Calculated properties

Crystal  Symmetry  Theory  Result
zircon-type LuAsO4  -  r²SCAN shifted to the HSE06 gap  static index of refraction (electronic only) 1.82; electronic contribution to the dielectric constant 3.32; index of refraction n for 589 nm light 1.84; Δn(λ → ∞) 0.094; optical anisotropy Δn (589 nm) 0.097; Abbe number (νd) 58
C14H14B2CuN2O8S4  P-1  r²SCAN+rVV10 shifted to the HSE06 gap  static index of refraction (electronic only) 1.91; electronic contribution to the dielectric constant 3.66; index of refraction n for 589 nm light 2.01; Δn(λ → ∞) 0.487; optical anisotropy Δn (589 nm) 0.561; optical absorption edge at 1 μm⁻¹ (direct transitions only) 3.07 eV